Simulation summary

Formula  Theory  Calculated Eg^dir [eV]  Hole effective mass mh* harmonically averaged over directions [m_e]
crystalline borazine (BNH₂)  HSE06+D3(BJ)  6.749  4.575